First-principles data

The (110) face of Ti2RuRh intermetallic (Fm-3m) (8.6 Å thick) was studied in CHGNet 0.3.0 (machine-learned potential), where its surface energy γ equals 0.9 J m-2.
Within OFR2, a neutral vacancy on the selenium sublattice (site 2 of 3) in Sc5TeSe5 (P-1) (33 atoms/cell) is found to have a DOS within ~0.4 eV of EF of 0.495 states/eV per atom.
CuAsF5 (C2/c) was studied in rVV10 (remark: not the ground state), where its E_form equals -1.9 eV atom⁻¹.
Within GGA-PBEsol, the (101) face of Sr4CaZn intermetallic (P4/mmm) (11.5 Å thick) is found to have a surface energy γ of 0.6 J m-2.
A neutral vacancy on the oxygen sublattice in CoPbO6At (P312) (27 atoms/cell) was studied in TASK, where its theoretical widest gap in the density of states around EF equals 0.625 eV and its theoretical occupied-unoccupied gap equals 0.281 eV.
Nb3MoRu (Cmcm) was studied in PET-OMat-S (machine-learned potential) (remark: without LO-TO splitting), where its highest optical phonon frequency at Γ equals 256 1/cm.
Within rVV10, 1T-titanium(IV) telluride (P-3m1) is found to have a DOS within ~0.4 eV of EF of 0.567 states/eV per atom.
Within GGA-PBEsol, Si substituting for P in SrSnP2O8 (C2/m) (1 in 6) is found to have a theoretical widest gap in the density of states around EF of 3.664 eV and a theoretical occupied-unoccupied gap of 0.061 eV. As measured, undoped SrSnP2O8 (phase not stated) has an optical gap of 3.76 eV (UV absorption edge, UV-Vis absorption).
Within r²SCAN, InAu3 (Fm-3m) is found to have a D_calc of 15.85 g/cm^3, an average nearest-neighbor distance ⟨dNN⟩ of 2.885 Å, a lattice parameter along the a axis of 6.663 Å, an average distance from Au to its 8 nearest neighbors of 2.885 Å and an average distance from In to its 8 nearest neighbors of 2.885 Å.
The (001) face of uranium chromium oxide (UCrO4) (P2_1/c) (10.7 Å thick) was studied in r²SCAN (remark: doubtful), where its ionization energy equals 4.1 eV.
A neutral vacancy on the rhodium sublattice in Ti4Rh3 intermetallic (R-3) (28 atoms/cell) was studied in HSE12s, where its DOS within ~0.4 eV of EF equals 0.690 states/eV per atom.
SnGe3C2 (P3m1) was studied in PET-MAD-S 1.6 (machine-learned potential), where its lowest zone-center optical phonon frequency (negative if imaginary) equals 82.06 1/cm.
Within DFT-LDA, Ca2Ga2O5 (Ima2) is found to have a theoretical widest gap in the density of states around EF of 2.316 eV and a theoretical occupied-unoccupied gap of 2.316 eV.
A bismuth-for-platinum substitution (next to 1 S, 2 Se and 3 Te) in ordered PtSSe0.5Te0.5 (Cm) (1-in-12 replacement) was studied in r²SCAN+rVV10, where its lattice parameter along the a axis equals 12.71 Å, its b-axis lattice constant equals 3.711 Å, its unit cell dimension c equals 12.79 Å, its mean distance between the dopant and its 6 nearest neighbours equals 2.878 Å and its volume change per atom equals 3.495 %.
Within DFT-LDA, a stannic oxide(001) slab (Fd-3m) (4.5 Å thick) is found to have an ionization energy of 6.5 eV. As measured, SnO2 (P42/mnm) has an ionisation energy of 8.6 eV.
Within r²SCAN+rVV10, an indium-for-platinum substitution in sudovikovite (platinum(IV) selenide) (1-in-9 replacement) is found to have a DOS within ~0.4 eV of EF of 0.211 states/eV per atom.
The (010) face of CoCu3 intermetallic (C2/m) (3.7 Å thick) was studied in GGA-PBEsol, where its surface energy γ equals 2.1 J m-2.
The (100) face of Zr6MoAg intermetallic (C2/m) (7.0 Å thick) was studied in DFT-LDA, where its theoretical band gap Eg equals 0.0 eV.
Zn2Cd3HgS4Se2 (P1) was studied in HSE, where its average distance from Zn to its 4 nearest neighbors equals 2.425 Å.
Within HISS, a two-dimensional (2D) nanosheet of Pb2CdO2I2 (C2/m) (1 monolayer) is found to have a theoretical smallest direct gap of 3.780 eV.
A neutral vacancy on the oxygen sublattice (site 2 of 3) in rubidium potassium iron oxide (Rb4K2Fe2O5) (Cm) (26 atoms/cell) was studied in r²SCANh, where its theoretical widest gap in the density of states around EF equals 1.228 eV, its theoretical occupied-unoccupied gap equals 0.637 eV, its total magnetic moment per cell equals 2 Bohr magnetons and its largest local spin magnetic moment μ_spin equals 3.356 Bohr magnetons.
Within DFT-LDA, a two-dimensional (2D) nanosheet of Ta2BSe2 (R-3m) (1 monolayer) is found to have a vacuum work function of 5.4 eV.
Within GGA-PBEsol, Sn substituting for Mn in B2 NiMn (Pm-3m) (1 in 16) (remark: doubtful) is found to have a total magnetic moment per cell of 63.71 Bohr magnetons.
Within HSE, a manganese-for-silver substitution in silver gallium selenide (AgGa2Se4) (P-42m) (1-in-4 replacement) is found to have a DOS within ~0.4 eV of EF of 0.229 states/eV per atom, a spin polarization P close to the Fermi level of 58.68 %, a total magnetic moment per cell of 2.005 Bohr magnetons and a largest local spin magnetic moment μ_spin of 4.521 Bohr magnetons.